[rev-vdW-DF2] AsN (C2/m) (remark: doubtful): unit-cell edge length c = 8.949 Å
[r²SCAN] BaSeCl (Immm): static k value = 7.1
[HSE] BaTeSe2 (P4mm), under biaxial strain of +2% in the (001) plane, other dimensions fixed (remark: doubtful: the k-mesh, or the interpolation on it, may be too coarse): density of states N(E) averaged over approximately E_F ± 0.2 eV = 0.177 states/eV per atom
[GGA-PBEsol] SrPdPt2O6 (Cmmm), +4.5% biaxial strain in the (100) plane, other dimensions held (remark: without LO-TO splitting): highest-frequency Γ mode without LO–TO splitting = 590 cm^-1
[r²SCAN] SrCaSn2Te4 (P2/m): mean electronic dielectric constant ε_∞ = 10.40, long-wavelength index of refraction (isotropic average) = 3.225
[LDA] C2INO (P-1): m_e* = 3.17 m_0
[GGA-PBEsol] ZnSnSb2 (R3m): ΔH_f = 0.00 eV/atom
[r²SCAN] HfTiPd2W2 (Imm2), +2.25% strain applied along the [010] axis: density of states N(E) averaged over approximately E_F ± 0.2 eV = 1.064 states/eV per atom, energy difference ΔE with respect to the unstrained lattice = 7.084 meV per atom, uniaxial stress (+ tensile, − compressive) = 5.306 GPa
[HISS] Sr3SSe2 (P-3m1): frequency of the lowest Γ-point optical mode (negative values denote imaginary frequencies) = 80.10 cm^-1
[PBEsol+DMFT] Zr2NbAu (P4/mmm): max. long-lived d moment (PM state) = 0.163 μ_B, maximum instantaneous local moment of a d shell = 1.758 μ_B, ratio of the quasiparticle effective mass to the band mass = 1.049
[MACE-MPA-0 (machine-learned potential)] Ni2ScGe2 (I4/mmm): frequency of the lowest Γ-point optical mode (negative values denote imaginary frequencies) = 90.35 cm^-1
[GGA-PBEsol] Sn2Se (P6_3/mmc) (remark: without LO-TO splitting): highest-frequency Γ mode without LO–TO splitting = 145 cm^-1
[r²SCAN] full-Heusler NbFe2Al (Fm-3m), -2% biaxial strain in the (110) plane: frequency of the lowest Γ-point optical mode (negative values denote imaginary frequencies) = 249.8 cm^-1
[MACE-MPA-0 (machine-learned potential)] CsRbNa2Ti2O6 (Amm2): atomic volume = 16.1 A^3/atom
[r2SCANh] CdZn2HgSe3Te (Cm): mixing energy relative to CdZn3Se3Te and CdHg3Se3Te in the Cm structure = 0.337 meV per atom
[PET-OMAD-S (machine-learned potential)] MgWPd6 (P4/mmm): ΔH_f = -0.34 eV/atom